{"compound": "CoCuO4", "space_group": "Cmmm", "method": "DFT-PBEsol", "remark": "doubtful; without LO-TO splitting", "ω_max(Γ) [cm⁻¹]": 695}
{"compound": "ZrTa2WC4", "space_group": "C2/m", "method": "DFT-PBEsol", "formation energy from the elements [eV atom⁻¹]": -0.6}
{"compound": "Y2Zr2BiSb", "space_group": "Cmmm", "method": "SevenNet-0 (machine-learned potential)", "Γ-point frequency of the computational cell's topmost phonon branch [cm⁻¹]": 154.9, "energy relative to the Cmcm ordering [meV atom⁻¹]": -3.218}
{"compound": "orthorhombic TiNiSi", "space_group": "Pnma", "method": "DFT (r2SCAN)", "maximum distance from Ti to its first-shell neighbors [Å]": 2.885}
{"compound": "MoCo5Al2", "space_group": "R-3m", "method": "DFT-PBEsol", "remark": "doubtful", "formation energy from the elements [eV atom⁻¹]": -0.2}
{"compound": "Zr3HfO8", "space_group": "Pmm2", "system": "+1.5% shear strain between [100] and [010]", "method": "rev-vdW-DF2", "m_e* [mₑ]": 0.81}
{"compound": "CaPb2Ti3O9", "space_group": "Cmmm", "system": "at 4.5 GPa", "method": "DFT (r2SCAN)", "remark": "doubtful", "m_e* [mₑ]": 0.67}
{"compound": "Fe3Co", "space_group": "P2/m", "method": "PBEsol+DMFT", "long-time d-shell moment in the paramagnet (maximum over sites) [μB]": 1.884, "largest instantaneous d-shell magnetic moment [μB]": 2.400}
{"compound": "Nb2Fe3Sn2", "space_group": "R3m", "method": "DFT-PBEsol", "cell volume per atom [Å³/atom]": 15}
{"compound": "HfTa2TiO8", "space_group": "P2/m", "method": "DFT (r2SCAN)", "average Ta-site bond length (6 nearest neighbors) [Å]": 2.029}
{"compound": "CuTi", "space_group": "Pm-3m", "system": "on the lattice of CuZr", "method": "WC", "mean density of states in a window of roughly ±0.2 eV centred on E_F [states/eV per atom]": 0.859, "average Fermi velocity [10⁵ m/s]": 2.801, "spin polarization near the Fermi level [%]": 2.76, "highest spin magnetic moment among all atomic sites [μB]": 0.634}
{"compound": "W2Se3Te", "space_group": "P3m1", "system": "on the lattice of Ti2Se3Te", "method": "r²SCAN+rVV10", "average nearest-neighbor distance ⟨d_NN⟩ [Å]": 2.613, "average W-site bond length (6 nearest neighbors) [Å]": 2.626}
{"compound": "V3Cr2C2N3", "space_group": "R3m", "method": "MACE-MPA-0 (machine-learned potential)", "remark": "without LO-TO splitting", "ω_max(Γ) [cm⁻¹]": 625}
{"compound": "Pb2FeTaO6 (lead iron tantalate)", "space_group": "P4/mmm", "method": "DFT (r2SCAN)", "remark": "not the ground state", "lattice parameter along the a axis [Å]": 3.984, "lattice constant c [Å]": 8.103, "density ρ [g/cm³]": 9.646, "average nearest-neighbor distance ⟨d_NN⟩ [Å]": 2.121, "minimum first-shell coordination distance d_min of Fe [Å]": 1.992, "maximum distance from Fe to its first-shell neighbors [Å]": 2.073}
{"compound": "Zr2PdMn3Al2", "space_group": "P3m1", "system": "-0.8% biaxial strain in the (10-10) plane", "method": "DFT (r2SCAN)", "remark": "doubtful", "energy relative to the unstrained structure [meV atom⁻¹]": 1.424, "mean in-plane stress (negative in compression) [GPa]": -1.623}
{"compound": "Cr3GaC2", "space_group": "P63/mmc", "system": "+1% uniaxial strain along [11-20]", "method": "r²SCAN-L", "mean density of states in a window of roughly ±0.4 eV centred on E_F [states/eV per atom]": 0.803, "spin polarization near the Fermi level [%]": 39.96, "highest spin magnetic moment among all atomic sites [μB]": 1.410}
{"compound": "PdNi3Ge2", "space_group": "P4mm", "method": "DFT (r2SCAN)", "cell volume per atom [Å³/atom]": 13}
{"compound": "Pb2I3Br", "space_group": "P-3m1", "method": "PET-MAD-S 1.6 (machine-learned potential)", "formation energy from the elements [eV atom⁻¹]": -0.7}
{"compound": "TiPt2S2Se4", "space_group": "P3m1", "system": "at 0.5 GPa", "method": "DFT (LDA)", "mean density of states in a window of roughly ±0.2 eV centred on E_F [states/eV per atom]": 0.287}
{"compound": "SiO2", "space_group": "Cc", "system": "+0.75% biaxial strain in the (001) plane", "method": "DFT-PBEsol", "computed E_gap [eV]": 5.6, "experiment": "unstrained SiO2 (phase not stated): band gap = 9.0 eV (300 K)"}
{"compound": "LaPtSbO6", "space_group": "P312", "system": "-1.6% biaxial strain in the (10-10) plane", "method": "hybrid DFT (HSE06)", "computed E_gap [eV]": 4.2}
{"compound": "Sc6AsP2Sb3", "space_group": "C2/m", "system": "-1.5% biaxial strain in the (010) plane", "method": "DFT (r2SCAN)", "lattice parameter along the a axis [Å]": 6.724, "b lattice parameter [Å]": 11.95, "lattice constant c [Å]": 6.879, "density ρ [g/cm³]": 4.905, "average nearest-neighbor distance ⟨d_NN⟩ [Å]": 2.721, "minimum first-shell coordination distance d_min of P [Å]": 2.657}
{"compound": "TaMn2AlB4", "space_group": "Pmmm", "method": "PBEsol+SOC", "mean density of states in a window of roughly ±0.2 eV centred on E_F [states/eV per atom]": 0.537, "highest spin magnetic moment among all atomic sites [μB]": 1.179, "max. abs. orbital moment on a single atom [μB]": 0.006}
{"compound": "Y5Zr3N8", "space_group": "R-3m", "method": "BLYP", "mean density of states in a window of roughly ±0.4 eV centred on E_F [states/eV per atom]": 0.218}